compound  symmetry  case  method  computed E_gap [eV]  lab value
c-boron monoarsenide  -  -  HSE06@PBE  1.83  band gap 1.8 eV (approximate value)
ordered AlP0.5Sb0.5  P-4m2, no. 115  -  PBEsol0  1.87  -
inverse perovskite potassium auride oxide  -  -1.5% biaxial strain in the (001) plane, other dimensions held  PBE0@PBE  2.56  -
ordered Si0.5Ge0.5O2  Cmmm, no. 65  -  HSE06  5.21  -